Computed values

Nb4Pt (Fmmm) by mBEEF → mean density of states in a window of roughly ±0.2 eV centred on EF 1.034 states/eV per atom
(110)-oriented tetragonal AgZr2Sc2 surface (I4/mmm), 4.5 Å film by r2SCAN meta-GGA (remark: doubtful) → mean density of states in a window of roughly ±0.2 eV centred on EF 1.245 states/eV per atom
tetragonal CuAg3 (P4/nmm) by r2SCAN meta-GGA → mean density of states in a window of roughly ±0.2 eV centred on EF 0.275 states/eV per atom
monoclinic AuAgS2 (C2/m) by DFT-LDA → mean density of states in a window of roughly ±0.2 eV centred on EF 0.110 states/eV per atom
(110)-oriented tetragonal Rh4MnHf5 surface (P4/mmm), 6.8 Å film by DFT (PBEsol) (remark: doubtful) → mean density of states in a window of roughly ±0.2 eV centred on EF 0.901 states/eV per atom, near-EF spin polarization -17.75 %
Ta2VC2, (11-20) film, about 9 Å thick (on the ordered crystal's own axes), with Ti for the outermost Ta by HSE06 hybrid DFT → mean density of states in a window of roughly ±0.2 eV centred on EF 0.258 states/eV per atom
(100)-oriented tetragonal Fe4TmSi2 surface (P42/mnm), 6.9 Å film by DFT (PBEsol) → mean density of states in a window of roughly ±0.2 eV centred on EF 2.021 states/eV per atom, near-EF spin polarization -61.64 %, maximum local spin moment 1.853 Bohr magnetons
trigonal Co2Rh7 (P-31m) by r2SCAN+rVV10 (remark: not the ground state) → mean density of states in a window of roughly ±0.2 eV centred on EF 1.215 states/eV per atom, near-EF spin polarization -4.63 %, maximum local spin moment 2.236 Bohr magnetons